## a free-standing (111) film of 10 cation layers cut from polar orthorhombic (Pca21) ZrO2, polar axis c, with 1 × (F⁻ added on the positive face and O replaced by F on the negative face) per 46 Å² cell
r2SCAN+rVV10 results
remark: not checked against measurements
relative change in interlayer spacing from the bulk value for cation layers 2 and 3 (layer 1 at the positive face of the polarisation): -0.3 %
relative change in interlayer spacing from the bulk value for cation layers 4 and 5 (layer 1 at the positive face of the polarisation): -0.1 %
relative change in interlayer spacing from the bulk value for cation layers 5 and 6 (layer 1 at the positive face of the polarisation): -0.1 %